With PBE, we obtain for Ag6 Se8 Sn5 in P3m1, No. 156 a formation energy per atom of -0.2 eV per atom.

Calculations on Li1 Na2 Sb1 in P6₃/mmc, No. 194 with r2SCAN yield a net magnetic moment μ of 0.0 μB/atom.

With r2SCAN, we obtain for C1 Mo2 Pr1 Si2 in P4/mmm, No. 123 a formation energy per atom of -0.5 eV per atom.

With r2SCAN+rVV10, we obtain for BaAgAuTe2 in Pnma a formation energy per atom of -0.9 eV per atom.

With r2SCAN, we obtain for Cu2 O6 Tc1 Zn1 in P1, No. 1 a mean atomic volume of 14 A^3/atom.

Calculations on B1 O3 Sb1 in R3c, No. 161 with r2SCAN+D4 yield an exfoliation energy of 26.9 meV/Å^2.

With r2SCAN, we obtain for Ni1 Sc1 Si2 Y1 in C2/m, No. 12 an elastic shear modulus of 74.2 GPa and an E of 182 GPa.

Calculations on GeF2 in P41212 with PBE yield a density ρ of 3.24 g cm⁻³, an energy above the lowest-energy combination of other phases of -28 meV per atom and an E_coh per atom of 4.11 eV per atom. Measurements on GeF2 (P212121) find a cohesive energy of 4.19 eV per atom (heats of formation). Measurements on GeF2 (orthorhombic, P212121) find a density of 3.64 g/cm³ (298 K).

With r2SCAN, we obtain for Fe2 Sb1 Ti1 in Fm3̄m, No. 225 a calculated Eg of 0.0 eV.

With G0W0@r2SCAN, we obtain for Ba3Cd2O3Se2 in R3m (start: r²SCAN) a smallest direct energy gap from single-shot GW with r²SCAN orbitals and eigenvalues of 3.26 eV and an energy of the minimum direct gap above Eg in r²SCAN-based G₀W₀ of 0.00 eV.

Calculations on Be1 Ni2 Sc1 Zn2 in P6/mmm, No. 191 with r2SCAN yield a density ρ of 6.41 g cm⁻³, an energy above the lowest-energy combination of other phases of 59 meV per atom, an E_coh per atom of 3.71 eV per atom and a Fermi-level density of states of 0.71 per eV per atom.

Calculations on Ba1 Fe4 O11 Sm3 in Pm, No. 6 with HSE06 yield a formation energy per atom of -2.5 eV per atom.

With r2SCAN+U, we obtain for Ag1 F6 K1 Ni1 in F4̄3m, No. 216 a calculated direct gap Eg^dir of 0.98 eV.

Calculations on Ba1 Ga1 Ge1 in P6̄m2, No. 187 with r2SCAN yield a density ρ of 5.59 g cm⁻³, an energy above the lowest-energy combination of other phases of 9 meV per atom, an E_coh per atom of 3.56 eV per atom and a Fermi-level density of states of 0.42 per eV per atom.

With r2SCAN, we obtain for Ge1 Li1 N3 Si1 in Cc, No. 9 a density ρ of 4.00 g cm⁻³, an energy above the lowest-energy combination of other phases of 4 meV per atom and an E_coh per atom of 4.97 eV per atom.

With PBE, we obtain for B2 Cr1 Fe2 in P4/mbm, No. 127 a density ρ of 7.02 g cm⁻³, an energy above the lowest-energy combination of other phases of 177 meV per atom, an E_coh per atom of 5.51 eV per atom and a Fermi-level density of states of 0.92 per eV per atom.

With HSE06, we obtain for Bi1 Ca1 Cl1 O2 in I4mm, No. 107 a calculated direct gap Eg^dir of 3.64 eV.

Calculations on Ge2 Li4 N6 Sr3 in C2/m, No. 12 with HSE06 yield a calculated Eg of 3.4 eV.

Calculations on rucklidgeite (PbBi₂Te₄) in R3̄m, No. 166 with r2SCAN+rVV10 yield a density ρ of 7.78 g cm⁻³, an energy above the lowest-energy combination of other phases of -2 meV per atom and an E_coh per atom of 2.94 eV per atom. When it is measured, the density is 7.92 g/cm³ (trigonal).

With r2SCAN+rVV10, we obtain for K2LiCrI6 in C2/m a density ρ of 4.33 g cm⁻³, an E_coh per atom of 2.72 eV per atom and a Fermi-level density of states of 0.272 per eV per atom.

With r2SCAN, we obtain for Ca2HgO3 in Amm2 a density ρ of 5.97 g cm⁻³, an energy above the lowest-energy combination of other phases of 42 meV per atom and an E_coh per atom of 4.50 eV per atom.

With r2SCAN+rVV10, we obtain for Lu1 Se2 Tl1 in P3̄m1, No. 164 a formation energy per atom of -1.5 eV per atom.

With PBE0, we obtain for Ba1 C2 O6 Zn1 in R3̄c, No. 167 a formation energy per atom of -1.9 eV per atom.

With TASK, we obtain for Ba2SrWO6 in C2/m a calculated energy difference ΔEg between the smallest direct and fundamental band gaps in TASK of 0.14 eV.